First-principles data

V₂Pt₃ (I4/mmm) was studied in DFT-r2SCAN, where its density equals 15.99 g/cm³, its mean distance to the nearest neighbour equals 2.655 Å, its lattice constant a equals 2.710 Å, its lattice constant c equals 19.42 Å and its mean distance from the Pt site to its 12 nearest neighbours equals 2.746 Å. Within DFT-HSE06, Na₂SrSiO₄ (I4̄2m) is found to have a density of 3.552 g/cm³, a mean distance to the nearest neighbour of 1.922 Å, a lattice constant a of 5.680 Å, a lattice constant c of 6.541 Å and a mean distance from the Na site to its 4 nearest neighbours of 2.225 Å. Cu3Rh4Ge2 (P-3m1) was studied in DFT-r2SCAN, where its density equals 10.59 g/cm³, its mean distance to the nearest neighbour equals 2.493 Å, its lattice constant a equals 4.137 Å, its lattice constant c equals 7.908 Å and its mean distance from the Rh site to its 14 nearest neighbours equals 2.738 Å. Within DFT-r2SCAN, In₄AlP₄Sb (R3m) is found to have a density of 4.598 g/cm³, a mean distance to the nearest neighbour of 2.527 Å, a lattice constant a of 4.217 Å, a lattice constant c of 51.49 Å and a mean distance from the P site to its 4 nearest neighbours of 2.558 Å.